Calculated properties

| Formula | Symmetry | Case | Method | DMFT magnetic-ion character of the band-edge states (lesser of the two edge values, 0 if there is no gap or a broad band defines it) [%] |
|---|---|---|---|---|
| O1-CoO$_2$ | No. 164 | u: 12.0, double counting: following, kelvin: 600 | PBEsol+DMFT at 600 K with U = 12 eV | 0.0 |